(001)-oriented polar orthorhombic Hf$_{0.5}$Zr$_{0.5}$O$_{2}$ (space group Pca2_1) between short-circuited (110)-oriented molybdenum electrodes (8 cation layers, ordered alloy, bcc Mo lattice-matched to the film, abrupt monodomain, P measured from cubic fluorite, top interface fully V-substituted in its outermost cation plane plus an extra 1/2 O per outermost cation, polarization directed away from the top interface) was studied in r2SCAN+rVV10 (remark: not checked against measurements), where its out-of-plane zero-field polarization of the structure at the film center, relative to cubic fluorite equals 48.2 μC/cm², its out-of-plane strain ε$_{zz}$ in the middle of the film (vs. bulk at the same in-plane lattice constants) equals 0.1 % and its bulk value of the average out-of-plane cation–anion polar shift equals 0.29 Å.